Simulation summary

Calculations on (CH3)2NNH2* → CH3N(CH2)NH2* + H* on Mo(110) precovered with 4.5 N(CH3)2/nm² (lateral cell area: 1.12 nm²) with harmonic transition-state theory on rev-vdW-DF2 (remark: this method missed its lab check on clean surfaces' barriers; the barrier may be too high, as the path starts above the reactants' lowest state; the layer rearranges into a higher form than its reference, and a lower one may exist; may be too fast, as any rise to the separated fragments isn't counted) yield a log10 of the reaction probability per collision from the gas (300 °C, if the layer doesn't block it) of -8.2.

With r2SCAN ΔSCF on HSE06 geometries, we obtain for a C atom (bonded to 4 Si at 1.86 to 1.93 Å; 2.1 Å from the defect's centre; 6.3 Å into the 4H-SiC from the interface at the Si face (0001) of 4H-SiC) at a Si vacancy (charge -2; 5.8 Å into the 4H-SiC from the interface at the Si face (0001) of 4H-SiC) in a stack of SiO2 on 4H-SiC(0001) and (000-1) (remark: atoms' shifts narrowly missed their lab check; one small model of the interface) a core-level C 1s binding-energy shift (relative to the same atom without the defect) of -1.26 eV.

Calculations on the reaction BH3(g) → BH2* + H* (dissociative adsorption; BH2 goes to the Ge atom and H to the Si atom) at the two atoms of one dimer (bare Si and bare Ge) on clean Si0.5Ge0.5(001)-(2×1) surface, pseudomorphically strained to Si (−2.0% strain) (lateral cell area of 2.36 nm²) with rev-vdW-DF2//r2SCAN+rVV10 (remark: not checked against measurements; one random arrangement of the alloy; other bonds change too) yield a reaction energy (from the separated reactants to the product) of -1.60 eV.

With r2SCAN+rVV10, we obtain for the reaction Ge-Ge + H2 → Ge-H + H-Ge of one molecule with one Ge-Ge bond in GeSe (amorphous) (TS, typical 2.55 Å Ge–Ge bond with attacked Ge (2 Se, 2 Ge) and leaving Ge (3 Se, 1 Ge, angles to the bond 105°, 115°, 132°)) (remark: a learned potential made the glass; other bonds change too; a higher saddle may lie on the way) an imaginary wavenumber with the rest of the glass held still of 60 cm-1, a distance from the attacked Ge to the leaving Ge of 3.54 Å, a distance from the attacked Ge to the molecule's attacking H of 1.81 Å, a distance from the molecule's attacking H to the transferred H of 0.90 Å and a distance from the leaving Ge to the transferred H of 1.81 Å.

Calculations on W on In's site next to interstitial O in bixbyite In2O3 (Ia-3) (in its lowest form at each charge) with HSE06 hybrid DFT (remark: an unsure charge correction; not checked against measurements) yield a relaxation volume (charge +3, Fermi level at the valence band top) of 7.5 Å³ and a relaxation volume (charge +3, Fermi level at the conduction band bottom) of 25.3 Å³.

With ωB97M-V with measured sublimation enthalpies and rev-vdW-DF2's formation energy of the solid, we obtain for the reaction Ni(iPr-dad)2(g) + SiH4(g) → NiSi(s) + 2 iPr-dad(g) + 2 H2(g) (iPr-dad: 1,4-diisopropyl-1,4-diazabutadiene) (remark: this method missed its lab check) a reaction enthalpy at 298 K of -1.04 eV.

With r2SCAN+rVV10, we obtain for a ZrSSe monolayer on a GaSe monolayer in AbbA CbA stacking, with ZrSSe ordered Se-Zr-S from the bottom (stacking listed bottom to top, anions in uppercase, layers strained to a common in-plane lattice constant) (remark: not checked against measurements) a calculated band gap of 0.79 eV.

Calculations on the pre-reaction complex of the gas-phase protolysis Sn(CH3)F3 + HF → SnF4 + CH4 (in the singlet electronic state) with r2SCAN-D4//ωB97X-D3(BJ) (remark: not checked against measurements) yield an enthalpy at 298 K relative to the separated reactants of -34.1 kJ/mol.

Calculations on an O atom (bonded to 3 In; 2.94 Å from the defect) at an O vacancy with one H 3.4 Å away (charge -1; as H on metal; the missing O was bonded to 1 In, 1 Ga and 2 Zn; the metals nearest to the vacant site are In at 1.4 Å, In at 2.1 Å, In at 2.1 Å, Zn at 3.0 Å and Ga at 3.4 Å) in amorphous mixed oxide of indium, gallium and zinc in the atomic proportions 4:2:3 with HSE06 on r2SCAN geometries (remark: such values missed their lab check; a learned potential made the glass; metals trap two of the electrons, and in HSE06 such forms are almost never as stable as charge +1) yield a quadrupole coupling C_Q of ¹⁷O of 4.80 MHz.

Calculations on h-BN-like ZnO with 4.17% La and 2.08% compensating vacancies on the cation sublattice, constrained to be planar (no applied stress, one SQS realization with cell contents Zn45La2O48) with r2SCAN+rVV10 (remark: not checked against measurements) yield an energy relative to the wurtzite phase of 116.1 meV per formula unit.

Calculations on the N_C–C_Si complex in 3C-silicon carbide (3C polytype, charge +1, C3v symmetry, local vibrational mode: the only one, 2-fold degenerate) with r2SCAN meta-GGA (remark: may lie within the host's longitudinal optical band) yield a harmonic wavenumber of 993 cm-1 and a harmonic wavenumber (from the fewer displacements used to compare functionals) of 996 cm-1.

With DFT (PBEsol), we obtain for Ru migration by the interstitial mechanism in cubic Y2O3 (Ia-3) (path: the lowest for long-range travel, charge +2) (remark: a change of spin could lower the barrier; not checked against measurements) a migration barrier of 3.38 eV and a migration volume (positive if pressure raises the barrier) of 2.5 Å³.